DFT results

Formula & Space group & Functional & Result \\
\hline
NaLiTe & No. 129 & DFT-r2SCAN & G 16 GPa; E 39 GPa \\
IrVO3 & No. 4 & r2SCAN+U & atomic volume 11 Å³ per atom \\